Task: estimate the DFT (r2SCAN) result for BaRh3O6 in Cmcm (remark: the magnetic order is undecided).
Answer: net magnetic moment μ 0.00 μ_B/atom

Q: What does DFT (r2SCAN) give for ordered OsGe₀.₂₅Si₀.₇₅ in R3̄m?
A: The net magnetic moment μ is 0.00 μ_B/atom.

Task: estimate the DFT (r2SCAN) result for Sc4CO3 in C2/m.
Answer: net magnetic moment μ 0.00 μ_B/atom

Q: What does DFT-PBEsol give for Ir₆BeZnGa₄ in P4mm?
A: The net magnetic moment μ is 0.00 μ_B/atom.

Task: estimate the r2SCAN+rVV10 result for GaClF2 in P21/c.
Answer: net magnetic moment μ 0.00 μ_B/atom

Q: What does r2SCAN+rVV10 give for AuInTe₂ in P4̄m2?
A: The net magnetic moment μ is 0.00 μ_B/atom.

Task: estimate the DFT (r2SCAN) result for LiMgRuAl in F4̄3m.
Answer: net magnetic moment μ 0.00 μ_B/atom

Task: estimate the r2SCAN+rVV10 result for Pr₂SeS₂ in Pnma (remark: 4f moments left out).
Answer: net magnetic moment μ 0.00 μ_B/atom